Computed values

Formula & Case & Theory & Remark & Quadrupole coupling C_Q of ¹⁷O [MHz] & Field-gradient asymmetry η \\
\hline
amorphous InGaZnO4 (cooled at 3 K/ps) & O atom (bonded to 2 In and 1 Zn; to 2 In, 1 Ga and 1 Zn without the defect; 3.27 Å from the defect) at interstitial H (charge -1; as a hydroxyl; nearest metals Ga at 2.4 Å, Zn at 2.5 Å, Ga at 2.5 Å, Zn at 2.7 Å and Zn at 2.8 Å) & r2SCAN & such values missed their lab check; a learned potential made the glass; it may ionize in a larger cell; metals trap two of the electrons, and in HSE06 such forms are almost never as stable as charge +1; includes a lasting rearrangement of the glass & 1.85 & 0.13 \\